| Formula | Symmetry | Method | Remark | Net magnetic moment [μB/atom] |
|---|---|---|---|---|
| Zr₃MoS₄Se₂Te₂ | P1 | rVV10 | doubtful: it relaxed to a cell whose proportions differ from the given one's by over 8% | 0.2 |